First-principles data

With GGA-PBEsol, we obtain for Sb substituting for Ge in GeSiO4 in I-4 (1 in 5) a cell length c of 7.250 Å, an average distance from the dopant site to its 4 nearest neighbors of 1.981 Å and a change in average atomic volume of 2.196 %.